DFT-r2SCAN predicts that BaRh2InGa (No. 129) has an average QTAIM charge of Ba of 1.25 e, an average QTAIM charge of Rh of -0.89 e, an average QTAIM charge of In of 0.34 e and an average QTAIM charge of Ga of 0.19 e.
DFT-r2SCAN gives La5Al2Sn2 (Cmce) an average QTAIM charge of La of 1.29 e, an average QTAIM charge of Al of -1.45 e and an average QTAIM charge of Sn of -1.77 e.
r2SCAN+rVV10 predicts that Cs2ReI6 (No. 225) has an average QTAIM charge of Cs of 0.83 e, an average QTAIM charge of Re of 1.03 e and an average QTAIM charge of I of -0.45 e.
r2SCAN+U predicts that CsCaCrF6 (Imma) has an average QTAIM charge of Cs of 0.95 e, an average QTAIM charge of Ca of 1.68 e, an average QTAIM charge of Cr of 2.07 e and an average QTAIM charge of F of -0.78 e.
DFT-r2SCAN predicts that La2TiO5 (No. 62) has an average QTAIM charge of La of 2.17 e, an average QTAIM charge of Ti of 2.26 e and an average QTAIM charge of O of -1.32 e.
r2SCAN+U predicts that Tl5Ce2Br12 (No. 12) has an average QTAIM charge of Tl of 0.76 e, an average QTAIM charge of Ce of 1.98 e and an average QTAIM charge of Br of -0.65 e.
DFT-r2SCAN predicts that Sc2CuAl3 (R-3m) has an average QTAIM charge of Sc of 1.40 e, an average QTAIM charge of Cu of -1.74 e and an average QTAIM charge of Al of -0.36 e.
DFT-r2SCAN gives CdSeO4·H2O (No. 14) an average QTAIM charge of Cd of 1.45 e, an average QTAIM charge of H of 0.65 e, an average QTAIM charge of Se of 2.97 e and an average QTAIM charge of O of -1.14 e.
DFT-r2SCAN gives RaEuF5 (C2/c) an average QTAIM charge of Ra of 1.78 e, an average QTAIM charge of Eu of 2.32 e and an average QTAIM charge of F of -0.82 e.
r2SCAN+rVV10 gives BaSe2F10 (No. 15) an average QTAIM charge of Ba of 1.79 e, an average QTAIM charge of Se of 2.45 e and an average QTAIM charge of F of -0.67 e.
r2SCAN+rVV10 predicts that C15H15F2N3O4S (No. 2) has an average QTAIM charge of C of 0.26 e, an average QTAIM charge of H of 0.15 e, an average QTAIM charge of O of -0.92 e, an average QTAIM charge of N of -0.79 e, an average QTAIM charge of S of 1.28 e and an average QTAIM charge of F of -0.70 e.
DFT-r2SCAN predicts that SrScAg2 (No. 123) has an average QTAIM charge of Sr of 1.25 e, an average QTAIM charge of Sc of 1.53 e and an average QTAIM charge of Ag of -1.39 e.
DFT-r2SCAN predicts that CaScNpO6 (No. 163) has an average QTAIM charge of Ca of 1.67 e, an average QTAIM charge of Sc of 2.09 e, an average QTAIM charge of Np of 2.91 e and an average QTAIM charge of O of -1.11 e.
DFT-r2SCAN gives Rh2GaB2 (No. 139) an average QTAIM charge of Rh of -0.51 e, an average QTAIM charge of Ga of 0.47 e and an average QTAIM charge of B of 0.27 e.
DFT-r2SCAN predicts that Cs2ZnSn (No. 63) has an average QTAIM charge of Cs of 0.67 e, an average QTAIM charge of Zn of -0.27 e and an average QTAIM charge of Sn of -1.07 e.
DFT-r2SCAN gives Mg3TiPd2 (No. 227) an average QTAIM charge of Mg of 1.42 e, an average QTAIM charge of Ti of 1.30 e and an average QTAIM charge of Pd of -2.78 e.
r2SCAN+rVV10 gives Ba2AtBrF2 (P4mm) an average QTAIM charge of Ba of 1.61 e, an average QTAIM charge of At of -0.71 e, an average QTAIM charge of Br of -0.80 e and an average QTAIM charge of F of -0.86 e.
DFT-r2SCAN gives La5Ge2C2 (No. 55) an average QTAIM charge of La of 1.28 e, an average QTAIM charge of Ge of -1.91 e and an average QTAIM charge of C of -1.30 e.
DFT-r2SCAN predicts that NpPd2Ge2 (I4/mmm) has an average QTAIM charge of Np of 1.57 e, an average QTAIM charge of Pd of -0.58 e and an average QTAIM charge of Ge of -0.21 e.
DFT-r2SCAN predicts that Sc3Ni7Si4 (No. 12) has an average QTAIM charge of Sc of 1.60 e, an average QTAIM charge of Ni of -0.58 e and an average QTAIM charge of Si of -0.19 e.
DFT-r2SCAN gives BaRuGe2 (No. 11) an average QTAIM charge of Ba of 1.20 e, an average QTAIM charge of Ru of -0.55 e and an average QTAIM charge of Ge of -0.33 e.
r2SCAN+U predicts that Ti2O2F3 (Cc) has an average QTAIM charge of Ti of 2.33 e, an average QTAIM charge of O of -1.21 e and an average QTAIM charge of F of -0.74 e.
DFT-r2SCAN predicts that Nd2B5 (C2/c) has an average QTAIM charge of Nd of 1.41 e and an average QTAIM charge of B of -0.56 e.
DFT-r2SCAN predicts that ScPd6Pt (No. 123) has an average QTAIM charge of Sc of 1.67 e, an average QTAIM charge of Pd of -0.23 e and an average QTAIM charge of Pt of -0.28 e.
DFT-r2SCAN gives BaSbO3 (No. 148) an average QTAIM charge of Ba of 1.60 e, an average QTAIM charge of Sb of 2.50 e and an average QTAIM charge of O of -1.37 e.
DFT-r2SCAN gives CaRhAl (No. 57) an average QTAIM charge of Ca of 1.33 e, an average QTAIM charge of Rh of -2.65 e and an average QTAIM charge of Al of 1.32 e.
r2SCAN+rVV10 gives molybdenum ditelluride (No. 186) an average QTAIM charge of Mo of 0.68 e and an average QTAIM charge of Te of -0.34 e.
DFT-r2SCAN gives Ca4Au3Al (No. 25) an average QTAIM charge of Ca of 1.37 e, an average QTAIM charge of Au of -1.72 e and an average QTAIM charge of Al of -0.34 e.
DFT-r2SCAN gives CaPt2InGe (No. 129) an average QTAIM charge of Ca of 1.47 e, an average QTAIM charge of Pt of -1.16 e, an average QTAIM charge of In of 0.48 e and an average QTAIM charge of Ge of 0.36 e.
DFT-r2SCAN gives ZrRh4Zn2Si (No. 123) an average QTAIM charge of Zr of 1.72 e, an average QTAIM charge of Rh of -0.78 e, an average QTAIM charge of Zn of 0.35 e and an average QTAIM charge of Si of 0.69 e.
r2SCAN+rVV10 predicts that Sr2Rh3PtBi4 (No. 115) has an average QTAIM charge of Sr of 1.43 e, an average QTAIM charge of Rh of -0.76 e, an average QTAIM charge of Pt of -0.96 e and an average QTAIM charge of Bi of 0.10 e.
DFT-r2SCAN gives SrMnAl11 (No. 12) an average QTAIM charge of Sr of 1.27 e, an average QTAIM charge of Mn of -0.98 e and an average QTAIM charge of Al of -0.03 e.